Calculated properties

Ti-doped Σ7 (0001) twist grain boundary of hcp Ru, substituting for Ru, 2.26 solute atoms per nm² | r2SCAN + Landauer transport (remark: this method missed its lab check on pure metals' clean boundaries; the solute changed the boundary's structure; may not be converged) | solute-induced increase in specific grain boundary resistance 0.051 fΩ m² | resistance-area product 0.679 fΩ m² | average probability of electron reflection 53.4 % | Landauer conductance per unit area 0.7865 ×10¹⁵ S/m²
Cl at the symmetric Σ11 (113)[1-10] tilt GB in face-centered cubic Rh, substituting for Rh, 8.35 solute atoms per nm² | LAK + Landauer transport (remark: the same calculation in r2SCAN missed its lab check on pure metals' clean boundaries) | solute-induced increase in specific grain boundary resistance 0.382 fΩ m² | resistance-area product 0.568 fΩ m² | average probability of electron reflection 57.5 % | Landauer conductance per unit area 1.012 ×10¹⁵ S/m²
S at the Σ7 (111) twist grain boundary in fcc Cu, substituting for Cu, 2.58 solute atoms per nm² | r2SCAN + Landauer transport (remark: this method missed its lab check on pure metals' clean boundaries; the solute changed the boundary's structure; may not be converged) | solute-induced increase in specific grain boundary resistance 0.261 fΩ m² | resistance-area product 0.364 fΩ m² | average probability of electron reflection 28.9 % | Landauer conductance per unit area 0.7923 ×10¹⁵ S/m²
Σ3 (112) symmetric tilt grain boundary about the [1-10] axis in CsCl-type NiAl, with Zn substituting for Al, 1.24 solute atoms per nm² | LAK + Landauer transport (remark: the same calculation in r2SCAN missed its lab check on pure metals' clean boundaries; may not be converged) | solute-induced increase in specific grain boundary resistance 0.003 fΩ m² | resistance-area product 0.309 fΩ m² | average probability of electron reflection 24.4 % | Landauer conductance per unit area 0.7903 ×10¹⁵ S/m²
Cl solutes at the coherent Σ3 (112) twin, tilt axis [1-10], in bcc Mo, substituting for Mo, 1.37 solute atoms per nm² | PBEsol + Landauer transport (remark: the same calculation in r2SCAN missed its lab check on pure metals' clean boundaries) | solute-induced increase in specific grain boundary resistance 0.136 fΩ m² | resistance-area product 0.778 fΩ m² | average probability of electron reflection 49.1 % | Landauer conductance per unit area 0.6311 ×10¹⁵ S/m²
Σ3 (112) symmetric tilt grain boundary about the [1-10] axis in CsCl-type RuAl, with Cl substituting for Al, 4.59 solute atoms per nm² | LAK + Landauer transport (remark: the same calculation in r2SCAN missed its lab check on pure metals' clean boundaries; may not be converged) | solute-induced increase in specific grain boundary resistance 0.767 fΩ m² | resistance-area product 1.46 fΩ m² | average probability of electron reflection 66.6 % | Landauer conductance per unit area 0.4553 ×10¹⁵ S/m²
Sc at the Σ5 (210)[001] symmetric tilt grain boundary of Ir (fcc), substituting for Ir, 3.03 solute atoms per nm² | r2SCAN + Landauer transport (remark: this method missed its lab check on pure metals' clean boundaries; may not be converged) | solute-induced increase in specific grain boundary resistance 0.175 fΩ m² | resistance-area product 0.630 fΩ m² | average probability of electron reflection 56.4 % | Landauer conductance per unit area 0.8939 ×10¹⁵ S/m²
Σ5 (210)[001] symmetric tilt grain boundary of Cu3Au-type Al3Sc with substitutional S on Al sites, 0.89 solute atoms per nm² | r2SCAN + Landauer transport (remark: this method missed its lab check on pure metals' clean boundaries; may not be converged) | solute-induced increase in specific grain boundary resistance 0.22 fΩ m² | resistance-area product 1.75 fΩ m² | average probability of electron reflection 50.2 % | Landauer conductance per unit area 0.2866 ×10¹⁵ S/m²
Al substituting for Co at the Σ3 (112)[1-10] symmetric tilt grain boundary in fluorite CoSi2, 2.89 solute atoms per nm² | r2SCAN + Landauer transport (remark: this method missed its lab check on pure metals' clean boundaries; the solute changed the boundary's structure; may not be converged) | solute-induced increase in specific grain boundary resistance -0.18 fΩ m² | resistance-area product 1.53 fΩ m² | average probability of electron reflection 55.4 % | Landauer conductance per unit area 0.3618 ×10¹⁵ S/m²